{"formula": "Pb2SeI2", "sg": "No. 166", "xc": "HSE06+D3", "total magnetic moment per atom [μ_B/atom]": 0.0}
{"formula": "Ag2BeGeS4", "sg": "No. 82", "xc": "HSE06, with r2SCAN's spin-orbit correction", "computed photodiode Eg [eV]": 2.65}
{"formula": "CaAgF4", "sg": "I4/mcm", "xc": "DFT-r2SCAN", "Λ at κ_cum/κL = 0.5 (r2SCAN phonon BTE, 300 K) [nm]": 30.6, "proportion of heat-carrying phonon scattering due to four-phonon interactions in an r2SCAN BTE calculation at 300 K [%]": 11.0}
{"formula": "Fe5Sn", "sg": "P-3m1", "case": "(0001) surface", "xc": "r2SCAN+rVV10", "work function Φ [eV]": 4.6}
{"formula": "Pt5InP", "sg": "No. 123", "xc": "DFT-r2SCAN", "average volume per atom [Å³/atom]": 16}
{"formula": "(110) AgHgTeF surface", "sg": "No. 51", "xc": "DFT-r2SCAN", "remark": "perhaps lowered by a distortion", "surface energy [J/m²]": 0.1}
{"formula": "K3Cd2SbO6", "sg": "No. 12", "case": "temperature: 300, bands: hse06, carriers: electrons, doping: 19", "xc": "AMSET (r2SCAN's bands fitted to HSE06's, with spin-orbit coupling)", "Seebeck coefficient calculated with AMSET at 300 K and an electron concentration of 10¹⁹ cm⁻³ [μV K⁻¹]": -149, "AMSET power factor at 300 K and optimal electron doping [μW/(cm K²)]": 3.3, "AMSET power factor at 300 K and optimal electron doping along the most favourable axis [μW/(cm K²)]": 3.6, "AMSET peak σS² along the most favourable axis divided by σS² along the least favourable axis at equal n-type doping and 300 K": 1.4, "ZT at optimal n-type doping (T = 300 K, assumed κL)": 0.09}
{"formula": "Ca10InNb5O24", "sg": "No. 2", "xc": "DFT-HSE06", "computed E_gap [eV]": 4.7}
{"formula": "Nd2Pt3Sn5", "sg": "No. 36", "xc": "DFT-r2SCAN", "density [g/cm3]": 10.81, "energy relative to competing phases [meV per atom]": -3, "total DOS at the Fermi energy [per eV per atom]": 0.26}
{"formula": "chalcopyrite BeSiAs2", "case": "carriers: holes", "xc": "HSE06 with spin-orbit coupling where it matters, averaged at 300 K, over all directions", "average hole effective mass (HSE06) [mₑ]": 0.38}
{"formula": "Li5Ni2(PO4)3", "sg": "No. 2", "xc": "r2SCAN+U", "formation energy per atom [eV atom⁻¹]": -2.4}
{"formula": "Rb2S", "sg": "Pnma", "xc": "HSE06+D3", "computed min. direct gap [eV]": 3.30, "density [g/cm3]": 3.47, "experiment": "Rb2S (Fm-3m): density 2.91 g/cm³ (293 K)"}